First-principles data

HfVO4 (space group P21/c, monoclinic) by PBE -> mean atomic volume 11.4 A^3/atom
PdIn (space group Pm-3m) by PBE -> D(E) averaged from about 0.2 eV below to about 0.2 eV above E_F 0.381 states/eV per atom, ⟨v_F⟩ 9.333 10⁵ m/s, isotropic shear modulus μ (Hill approximation) 28.20 GPa, polycrystalline Young's modulus (Hill) 78.19 GPa, single-crystal elastic constant C11 133.2 GPa, single-crystal elastic constant C12 105.3 GPa
BaPb3 (space group R-3m, rhombohedral), -0.75% biaxial strain in the (0001) plane by PET-OMAD-S (machine-learned potential) -> mean atomic volume 32.3 A^3/atom
MgHgZnTe3 (space group P3m1, trigonal), -1.5% biaxial strain in the (0001) plane by MACE-MPA-0 (machine-learned potential) -> mean atomic volume 33.1 A^3/atom
InGaO3 II, +1.5% uniaxial strain along [0001] by PBE -> theoretical minimum direct band gap 1.341 eV; vs expt.: unstrained InGaO3 (β-Ga2O3 type, C2/m): band gap 3.3 eV (approximate)
FePSe3 (space group R-3, rhombohedral), at 6 GPa by r2SCAN+rVV10 (remark: doubtful) -> D(E) averaged from about 0.2 eV below to about 0.2 eV above E_F 0.327 states/eV per atom
ordered ZnTe0.75S0.25 (space group Cm, monoclinic) by PBEsol -> mean atomic volume 25.6 A^3/atom
Ta3TiSi8 (space group C222), +2.4% uniaxial strain along [010], other dimensions held by PBEsol -> D(E) averaged from about 0.4 eV below to about 0.4 eV above E_F 0.321 states/eV per atom, strain energy E_s 9.174 meV atom⁻¹, uniaxial stress (tension positive) 8.560 GPa
MgAg2 (space group Cmcm, orthorhombic), at 12 GPa by WC (remark: doubtful: it relaxed to a cell whose proportions differ from the given one's by over 8%; without LO-TO splitting) -> ω_max(Γ) 333 cm-1
Pb3ZrTi2O9 (space group Cmmm) by LAK (remark: doubtful) -> m_h* (harmonic average over directions) 0.526 m₀
Fe5MnO8 (space group F-43m, cubic) by SevenNet-l3i5 (machine-learned potential) -> isotropic shear modulus μ (Hill approximation) 41.74 GPa, polycrystalline Young's modulus (Hill) 110.3 GPa, single-crystal elastic constant C11 132.9 GPa, single-crystal elastic constant C12 87.80 GPa, single-crystal elastic constant C44 63.01 GPa, Poisson's ratio (Voigt–Reuss–Hill average) 0.321
Ga2BiCl (space group P-6m2, hexagonal) by rev-vdW-DF2 -> mean atomic volume 29.4 A^3/atom
ordered PbS0.5Se0.5, two-dimensional crystal, +2% uniaxial strain along a shortest lattice vector by MACE-MPA-0 (machine-learned potential) -> strain energy E_s 1.620 meV atom⁻¹, uniaxial stress (tension positive) 0.547 N/m
ordered Cs0.5Na0.5PbBr3 (space group P4/mmm, tetragonal) by PBE (remark: doubtful; without LO-TO splitting) -> ω_max(Γ) 291 cm-1
Au5Ag2 (space group R-3m, rhombohedral), -0.75% biaxial strain in the (0001) plane by PBE -> unit-cell edge length a 2.896 Å, unit cell dimension c 51.31 Å, volumetric mass density 16.05 g/cm^3, average nearest-neighbour interatomic distance 2.896 Å, minimum first-shell distance around Au 2.896 Å, longest Au bond length in the first coordination shell 2.986 Å
LuGaYN3 (space group Imm2, orthorhombic), at 6 GPa by PBE -> mean atomic volume 12.4 A^3/atom
HfMoC2 (space group R-3m, rhombohedral) by PBE -> D(E) averaged from about 0.2 eV below to about 0.2 eV above E_F 0.314 states/eV per atom, ⟨v_F⟩ 5.175 10⁵ m/s
ordered Mg0.5Cd0.5Se0.75Te0.25 (space group Cm, monoclinic) by LAK -> theoretical minimum direct band gap 1.646 eV
La3Si2 (space group P4/mbm, tetragonal), -1.6% biaxial strain in the (001) plane by r2SCAN -> mean atomic volume 27.7 A^3/atom
cubic ZrO2, at 6 GPa by PBE -> unit-cell edge length a 5.075 Å, volumetric mass density 6.262 g/cm^3, average nearest-neighbour interatomic distance 2.197 Å, minimum first-shell distance around Zr 2.197 Å, longest Zr bond length in the first coordination shell 2.197 Å, volume strain ε_V -2.385 %; vs expt.: ZrO2 (cubic fluorite, Fm-3m) at ambient pressure: a = 5.09 Å (extrapolated to 0 K); ZrO2 (cubic, Fm-3m) at ambient pressure: density 5.9 g/cm³ (stabilised with CaO)
YAlGa6N8 (space group C2/m, monoclinic) by r2SCAN -> m_h* (harmonic average over directions) 0.439 m₀
ordered W0.25Mo0.75S1.5Te0.5 (space group Imm2, orthorhombic) by r2SCAN+D3(BJ) -> unit-cell edge length a 3.250 Å, unit-cell edge length b 26.40 Å, unit cell dimension c 5.597 Å, volumetric mass density 6.358 g/cm^3, average nearest-neighbour interatomic distance 2.452 Å, minimum first-shell distance around Te 2.697 Å
LaYO3 (space group P3m1, trigonal) by PBEsol -> volumetric mass density 6.246 g/cm^3, average nearest-neighbour interatomic distance 2.309 Å, unit-cell edge length a 3.782 Å, unit cell dimension c 5.919 Å, average Y-site bond length (4 nearest neighbors) 2.221 Å
CsRbOs4O12 (space group I-4m2), -2% biaxial strain in the (001) plane by PBEsol (remark: doubtful: the cells may differ in a second way, such as a distortion that only some of them made, so their differences needn't come from the stated change) -> longest O bond length in the first coordination shell 1.920 Å